ScCl (R-3m) | r2SCAN+rVV10 | width of the transparency window above the lowest plasmon 0.32 eV | spectral bandwidth of optical hyperbolicity 0.18 eV | C*ab 10 | lightness L* 65 | CIELAB red–green component -6 | b* component in CIE L*a*b* color space 8
ScNi₄Au (F-43m) | r2SCAN | width of the transparency window above the lowest plasmon 0.00 eV | spectral bandwidth of optical hyperbolicity 0.00 eV | C*ab 11 | lightness L* 83 | CIELAB red–green component 0.00 | b* component in CIE L*a*b* color space 11
double perovskite LiBa₂OsO₆ | r2SCAN | width of the transparency window above the lowest plasmon 1.20 eV | spectral bandwidth of optical hyperbolicity 0.00 eV | C*ab 7 | lightness L* 58 | CIELAB red–green component 0.00 | b* component in CIE L*a*b* color space -7
calcium acetylide (Immm) | r2SCAN+rVV10 | width of the transparency window above the lowest plasmon 0.00 eV | spectral bandwidth of optical hyperbolicity 0.48 eV | C*ab 1 | lightness L* 60 | CIELAB red–green component 1 | b* component in CIE L*a*b* color space -1
barium diazide (P6₃/m) | r2SCAN | width of the transparency window above the lowest plasmon 8.45 eV | spectral bandwidth of optical hyperbolicity 0.29 eV | C*ab 92 | lightness L* 74 | CIELAB red–green component 17 | b* component in CIE L*a*b* color space 90
Cu3Te2Se (Pmm2) | r2SCAN+rVV10 | width of the transparency window above the lowest plasmon 0.00 eV | spectral bandwidth of optical hyperbolicity 1.16 eV | C*ab 11 | lightness L* 67 | CIELAB red–green component 4 | b* component in CIE L*a*b* color space 10
SrPtSb (P-6m2) | r2SCAN | width of the transparency window above the lowest plasmon 0.00 eV | spectral bandwidth of optical hyperbolicity 0.00 eV | C*ab 11 | lightness L* 71 | CIELAB red–green component 11 | b* component in CIE L*a*b* color space 2
KSrTa₂O₆ (P4/mmm) | r2SCAN | width of the transparency window above the lowest plasmon 2.93 eV | spectral bandwidth of optical hyperbolicity 0.00 eV | C*ab 44 | lightness L* 18 | CIELAB red–green component 42 | b* component in CIE L*a*b* color space -13
K₄HCl₂ (R-3m) | r2SCAN+rVV10 | width of the transparency window above the lowest plasmon 3.28 eV | spectral bandwidth of optical hyperbolicity 1.16 eV | C*ab 30 | lightness L* 47 | CIELAB red–green component -30 | b* component in CIE L*a*b* color space 6
Ca₂YS₃ (C2/m) | r2SCAN | width of the transparency window above the lowest plasmon 2.13 eV | spectral bandwidth of optical hyperbolicity 0.00 eV | C*ab 23 | lightness L* 23 | CIELAB red–green component 11 | b* component in CIE L*a*b* color space -20
Li₃Ag₂H₂ (R-3m) | r2SCAN | width of the transparency window above the lowest plasmon 0.10 eV | spectral bandwidth of optical hyperbolicity 1.56 eV | C*ab 4 | lightness L* 84 | CIELAB red–green component -1 | b* component in CIE L*a*b* color space 4
AcGaO (Cmcm) | r2SCAN+rVV10 | width of the transparency window above the lowest plasmon 0.16 eV | spectral bandwidth of optical hyperbolicity 1.69 eV | C*ab 10 | lightness L* 62 | CIELAB red–green component 9 | b* component in CIE L*a*b* color space 4
TaNBr (Pmmn) | r2SCAN+rVV10 | width of the transparency window above the lowest plasmon 0.59 eV | spectral bandwidth of optical hyperbolicity 2.46 eV | C*ab 16 | lightness L* 73 | CIELAB red–green component -6 | b* component in CIE L*a*b* color space 15
BaPdO₂ (P4/mmm) | r2SCAN | width of the transparency window above the lowest plasmon 0.00 eV | spectral bandwidth of optical hyperbolicity 0.44 eV | C*ab 10 | lightness L* 46 | CIELAB red–green component -2 | b* component in CIE L*a*b* color space -10
K₉Ca₃Rh₄Si₄ (P4/nmm) | r2SCAN | width of the transparency window above the lowest plasmon 0.00 eV | spectral bandwidth of optical hyperbolicity 0.00 eV | C*ab 20 | lightness L* 74 | CIELAB red–green component -3 | b* component in CIE L*a*b* color space 20
AgO (P42/mmc) | r2SCAN | width of the transparency window above the lowest plasmon 0.38 eV | spectral bandwidth of optical hyperbolicity 0.01 eV | C*ab 21 | lightness L* 53 | CIELAB red–green component -9 | b* component in CIE L*a*b* color space -19
RbScI₃ (P6₃/mmc) | r2SCAN+rVV10 | width of the transparency window above the lowest plasmon 2.63 eV | spectral bandwidth of optical hyperbolicity 0.64 eV | C*ab 6 | lightness L* 38 | CIELAB red–green component -1 | b* component in CIE L*a*b* color space -6
LiBi2O5 (C2/c) | r2SCAN | width of the transparency window above the lowest plasmon 1.00 eV | spectral bandwidth of optical hyperbolicity 0.00 eV | C*ab 12 | lightness L* 41 | CIELAB red–green component -3 | b* component in CIE L*a*b* color space -11
BaAc₂Te₂Se (Immm) | r2SCAN+rVV10 | width of the transparency window above the lowest plasmon 1.30 eV | spectral bandwidth of optical hyperbolicity 0.00 eV | C*ab 17 | lightness L* 33 | CIELAB red–green component 7 | b* component in CIE L*a*b* color space -15
LiCa₂CuSb₄ (P-4m2) | r2SCAN+rVV10 | width of the transparency window above the lowest plasmon 0.00 eV | spectral bandwidth of optical hyperbolicity 0.17 eV | C*ab 38 | lightness L* 79 | CIELAB red–green component -6 | b* component in CIE L*a*b* color space 37
BaCuSi (P6₃/mmc) | r2SCAN | width of the transparency window above the lowest plasmon 0.00 eV | spectral bandwidth of optical hyperbolicity 0.10 eV | C*ab 36 | lightness L* 81 | CIELAB red–green component -9 | b* component in CIE L*a*b* color space 35
LuBr₂ (P-3m1) | r2SCAN+rVV10 | width of the transparency window above the lowest plasmon 2.59 eV | spectral bandwidth of optical hyperbolicity 1.74 eV | C*ab 60 | lightness L* 63 | CIELAB red–green component 22 | b* component in CIE L*a*b* color space 55
ordered LiMg₀.₅Cd₀.₅ (F-43m) | r2SCAN | width of the transparency window above the lowest plasmon 0.00 eV | spectral bandwidth of optical hyperbolicity 0.00 eV | C*ab 50 | lightness L* 72 | CIELAB red–green component 46 | b* component in CIE L*a*b* color space -19
Li₉Cu₅Si₅ (R3m) | r2SCAN | width of the transparency window above the lowest plasmon 0.00 eV | spectral bandwidth of optical hyperbolicity 0.00 eV | C*ab 43 | lightness L* 53 | CIELAB red–green component 40 | b* component in CIE L*a*b* color space -14
Li₄CuH₃ (R-3m) | r2SCAN | width of the transparency window above the lowest plasmon 0.00 eV | spectral bandwidth of optical hyperbolicity 1.15 eV | C*ab 32 | lightness L* 64 | CIELAB red–green component 15 | b* component in CIE L*a*b* color space 28
SrAc₂Te₃ (Immm) | r2SCAN+rVV10 | width of the transparency window above the lowest plasmon 0.69 eV | spectral bandwidth of optical hyperbolicity 0.00 eV | C*ab 18 | lightness L* 33 | CIELAB red–green component 4 | b* component in CIE L*a*b* color space -17
klockmannite copper monoselenide | r2SCAN | width of the transparency window above the lowest plasmon 0.00 eV | spectral bandwidth of optical hyperbolicity 0.26 eV | C*ab 21 | lightness L* 63 | CIELAB red–green component -13 | b* component in CIE L*a*b* color space 16
YHF (R-3m) | r2SCAN+rVV10 | width of the transparency window above the lowest plasmon 2.70 eV | spectral bandwidth of optical hyperbolicity 0.00 eV | C*ab 8 | lightness L* 72 | CIELAB red–green component -8 | b* component in CIE L*a*b* color space -1
InBN (Pca2₁) | r2SCAN+rVV10 | width of the transparency window above the lowest plasmon 0.00 eV | spectral bandwidth of optical hyperbolicity 3.06 eV | C*ab 1 | lightness L* 84 | CIELAB red–green component 0.00 | b* component in CIE L*a*b* color space 1
Sc2Hf3Ti7N12 (Cmmm) | r2SCAN | width of the transparency window above the lowest plasmon 0.00 eV | spectral bandwidth of optical hyperbolicity 0.00 eV | C*ab 64 | lightness L* 84 | CIELAB red–green component -1 | b* component in CIE L*a*b* color space 64
Mg₃Se₈ (R-3) | r2SCAN | width of the transparency window above the lowest plasmon 0.00 eV | spectral bandwidth of optical hyperbolicity 0.00 eV | C*ab 6 | lightness L* 53 | CIELAB red–green component 1 | b* component in CIE L*a*b* color space -6
Ta3WS8 (P63/mmc) | r2SCAN | width of the transparency window above the lowest plasmon 0.97 eV | spectral bandwidth of optical hyperbolicity 0.57 eV | C*ab 9 | lightness L* 57 | CIELAB red–green component -1 | b* component in CIE L*a*b* color space -9